DFT results

With r²SCAN, we obtain for rhombohedral La-Rh-Zn compound La2Rh2Zn15 in R-3m a width of hyperbolic range of 0.00 eV and a mean interband ε2 from 800 to 2500 nm of 61.

With r²SCAN, we obtain for orthorhombic Rh-Ga compound RhGa5 in Cmcm a width of hyperbolic range of 0.00 eV and a mean interband ε2 from 800 to 2500 nm of 36.

With r²SCAN, we obtain for hexagonal Nb3GeC2 in P63/mmc a width of hyperbolic range of 0.00 eV and a mean interband ε2 from 800 to 2500 nm of 55.

With r²SCAN, we obtain for YPdPtIn in P-3m1 a width of hyperbolic range of 0.00 eV and a mean interband ε2 from 800 to 2500 nm of 34.